Simulation summary

DFT-HSE06 predicts that the complex formed by a calcium substitutional on yttrium and a vacancy on the oxygen sublattice (Ca_Y–V_O) in cubic yttria (charge 0, spin 1/2, on the Y site with 6 O at a mean 2.28 Å, about C1 symmetry, nucleus: O with 4 Y at 2.26 to 2.33 Å, 2.3 Å from the atom with the most spin) has a local p-channel spin population (PAW-sphere projection) of 0.007 electrons.

DFT-HSE06 gives the complex formed by a titanium substitutional on aluminum and an yttrium substitutional on aluminum (Ti_Al–Y_Al) in aluminum nitride (charge 0, spin 1/2, about Cs symmetry, nucleus: N with 3 Al at 1.90 to 1.92 Å, 1 Ti at 2.05 Å and 1 Y at 2.90 Å, 2.05 Å from the atom with the most spin) a local p-channel spin population (PAW-sphere projection) of 0.006 electrons.

DFT-HSE06 gives Hf on Al's site next to a vacancy of Al in alpha-Al2O3 (R-3c) (charge +2, spin 2, about C1 symmetry, nucleus: O with 4 Al at 1.87 to 1.98 Å, 4.84 Å from the atom with the most spin) (remark: the ground state is unsure) a local p-channel spin population (PAW-sphere projection) of 0.118 electrons.

DFT-HSE06 gives the complex formed by a scandium substitutional on hafnium and a vacancy on the oxygen sublattice (Sc_Hf–V_O) in m-hafnia (charge 0, spin 1/2, on the O site with 3 Hf at a mean 2.08 Å, about C1 symmetry, nucleus: O with 2 Hf at 2.02 to 2.04 Å and 1 Sc at 2.12 Å, 3.65 Å from the atom with the most spin) a local p-channel spin population (PAW-sphere projection) of 0.010 electrons.

DFT-HSE06 predicts that the complex formed by a manganese substitutional on gallium and a silicon substitutional on gallium (Mn_Ga–Si_Ga) in gallium nitride (charge +1, spin 2, about Cs symmetry, nucleus: N with 1 Mn at 1.94 Å and 3 Ga at 1.95 to 1.98 Å, 1.94 Å from the atom with the most spin) has a local p-channel spin population (PAW-sphere projection) of -0.058 electrons.

DFT-HSE06 predicts that the complex formed by a chlorine substitutional on oxygen and a nitrogen substitutional on oxygen (Cl_O–N_O) in monoclinic zirconium dioxide (charge +1, spin 1/2, on the O site with 3 Zr at a mean 2.09 Å and the O site with 3 Zr at a mean 2.09 Å, about C1 symmetry, nucleus: O with 3 Zr at 2.04 to 2.22 Å, 2.77 Å from the atom with the most spin) (remark: this charge is never the stable one) has a local p-channel spin population (PAW-sphere projection) of 0.026 electrons.

DFT-HSE06 gives the complex formed by a fluorine substitutional on oxygen and a hydrogen interstitial (F_O–H_i) in magnesium oxide (charge +1, spin 1/2, about C3v symmetry, nucleus: O with 1 H at 1.92 Å and 6 Mg at 2.08 to 2.16 Å, 1.92 Å from the atom with the most spin, mean of 3 alike) (remark: this charge is never the stable one) a local p-channel spin population (PAW-sphere projection) of 0.110 electrons.

DFT-HSE06 gives vanadium (V, which isn't a vacancy) on Si's site in beta-Si3N4 (P63/m) (charge -2, spin 3/2, about Cs symmetry, nucleus: N with 2 Si at 1.66 Å and 1 V at 2.00 Å, 2.0 Å from the atom with the most spin) a local p-channel spin population (PAW-sphere projection) of -0.003 electrons.